Within HSE06, D022 vanadium trialuminide is found to have a DOS near EF (about ±0.2 eV) of 0.091 states/eV per atom. BiNa2Cs [Fm-3m] was studied in r²SCAN0, where its calculated minimum direct band gap equals 1.594 eV. Mn4V3Si [R-3m] was studied in PBEsol, where its magnetization M equals 0.12 μB/atom. Within r²SCAN+D3(BJ)-ATM, Ga2Si2S5O [Cm] is found to have a direction-averaged hole mass mh (harmonic mean) of 0.738 m0. Ag2SbAsSe4 [Imma] was studied in PET-MAD-S 1.6 (machine-learned potential), where its bulk elastic modulus equals 63 GPa. HgMg2Se2Te [Cm] was studied in r2SCAN, where its GH equals 15.26 GPa, its isotropic Young's modulus in the Voigt–Reuss–Hill (VRH) scheme equals 41.16 GPa, its νH equals 0.349, its longitudinal sound velocity vl (polycrystalline) equals 3.619 km s⁻¹ and its polycrystalline shear wave velocity equals 1.744 km s⁻¹. Within HSE03, Li2MgSiS4 [Ama2] is found to have a calculated band gap Eg of 0.65 eV. Within PBEsol, Ti5HfC4 [P3m1] is found to have an average volume per atom of 12.5 Å³/atom. Within HSE06, MgNi2Ga [Fm-3m] (on the lattice of MgPd2Ga) (remark: doubtful) is found to have a magnetization M of 0.30 μB/atom. SnNa2H5F [I4mm] was studied in PBEsol, where its calculated band gap Eg equals 0.00 eV. Al4In2LuY [P4/mmm] was studied in OFR2, where its DOS near EF (about ±0.2 eV) equals 0.376 states/eV per atom. Hf4CP [I41md] was studied in LDA (remark: doubtful: it includes the strain energy of another functional's geometry), where its formation energy from the elements equals -0.69 eV/atom. Within r2SCAN, Sn2Cd4S3Te3 [P3m1] is found to have an average volume per atom of 25.4 Å³/atom. Within PBEsol, Zr4O2SbS [P-6m2] is found to have a DOS near EF (about ±0.2 eV) of 0.483 states/eV per atom, a GH of 62.18 GPa, an isotropic Young's modulus in the Voigt–Reuss–Hill (VRH) scheme of 164.8 GPa, a second-order elastic constant C11 of 208.2 GPa, a second-order elastic constant C12 of 117.0 GPa and a second-order elastic constant C13 of 128.1 GPa. SnAu [P4/mmm] was studied in rVV10, where its DOS near EF (about ±0.2 eV) equals 0.464 states/eV per atom and its avg. Fermi velocity vF equals 11.13 10⁵ m/s. Sn4SeS3Te4 [Cm] was studied in r²SCAN+D3(BJ), where its average volume per atom equals 28.4 Å³/atom.